Computed values

clean, 2×1-reconstructed (001) face of silicon, band of the antisymmetric Si-H stretch of SiH3 bonded to Sn (one mode per cell) at the reacting site after the step SiH4(g) → SiH3* + H* (at the two atoms of one dimer (bare Si and bare Sn)), 2.4 nm² cell / rev-vdW-DF2 (remark: the product may have lower forms) / mean length of the stretching bonds: 1.494 Å
bare α-quartz SiO2(0001), closed by siloxane bridges, band of the antisymmetric Si-O stretch of O bonded to Hf and two Si (the lower in wavenumber of 2 such; one mode per cell) at the reacting site after the step HfCl4 → HfCl3* + Cl*, 1.4 nm² cell / r2SCAN+rVV10 (remark: the product may have lower forms) / mean length of the stretching bonds: 1.632 Å / Cartesian force constant between the bond's two atoms (along the bond): 24.1 eV/Å² / share of the named motion in the band: 80 %
hydroxylated α-Al2O3(1-102), with 4.1 terminal OH and 4.1 bridging OH per nm², band of the O-H stretch of hydrogen-bonded OH bonded to three Al (5 modes per cell), 1.2 nm² cell / rev-vdW-DF2 / mean length of the stretching bonds: 1.030 Å
(0001) surface of β-Si$_{3}$N$_{4}$ bearing 6.0 NH$_{2}$ and 6.0 NH per square nanometer, band of the Si-Cl stretch of Cl bonded to Si (mixed with the torsion of NH2 bonded to Si; skeletal bend at Si bonded to two C, Cl and N; one mode per cell) at the reacting site after the step N-H* + SiMe3Cl → N-SiMe2Cl* + CH4, 1.5 nm² cell / HSE06-D3(BJ) (remark: the product may have lower forms) / mean length of the stretching bonds: 2.101 Å
diamond C(111):H surface (one H per top-layer C), band of the C-H stretch of CH bonded to three C (5 modes per cell) at the reacting site before the step C-H* + MoO2Cl2 → C-MoO2Cl* + HCl, 0.9 nm² cell / rev-vdW-DF2 / mean length of the stretching bonds: 1.115 Å
clean Si0.25Ge0.75(001)-2×1, band of the antisymmetric Si-H stretch of SiH3 bonded to Si (one mode per cell) at the reacting site after the step Si2H6(g) → Si2H5* + H* (at the two atoms of one dimer (bare Si and bare Si)), 2.5 nm² cell / r2SCAN+rVV10 (remark: the product may have lower forms) / mean length of the stretching bonds: 1.484 Å / Cartesian force constant between the bond's two atoms (along the bond): 16.8 eV/Å²
Ge(100)-(2×1), with one OH and one H on each dimer, and every OH on the same side of the row, band of the O-H stretch of hydrogen-bonded OH bonded to Ge (one mode per cell) at the reacting site after the step O-H* + Hf(NMe2)4 → O-Hf(NMe2)3* + HNMe2, 1.3 nm² cell / r2SCAN+rVV10 (remark: the product may have lower forms) / mean length of the stretching bonds: 0.994 Å / Cartesian force constant between the bond's two atoms (along the bond): 35.1 eV/Å² / hydrogen-bond length from H to N: 1.83 Å
($\bar{1}$11) facet of monoclinic HfO$_{2}$ hydroxylated to 2.3 terminal and 2.3 bridging OH sites per nm², band of the antisymmetric C-H stretch of CH3 bonded to Si (6 modes per cell) at the reacting site after the step O-H* + SiMe3Cl → O-SiMe3* + HCl, 1.3 nm² cell / r2SCAN+rVV10 (remark: the product may have lower forms) / mean length of the stretching bonds: 1.096 Å / Cartesian force constant between the bond's two atoms (along the bond): 29.7 eV/Å²
AlN(10$\bar{1}$0) slab with a single H adsorbed on every top-layer N and a single NH$_{2}$ on every top-layer Al, band of the Al-N stretch of NH2 bonded to Al (mixed with the motion of the slab's own bonds; the lower in wavenumber of 2 such; 2 modes per cell) at the reacting site before the step N-H* + MoO2Cl2 → N-MoO2Cl* + HCl, 0.9 nm² cell / r2SCAN+rVV10 / mean length of the stretching bonds: 1.829 Å / Cartesian force constant between the bond's two atoms (along the bond): 15.4 eV/Å² / share of the named motion in the band: 67 %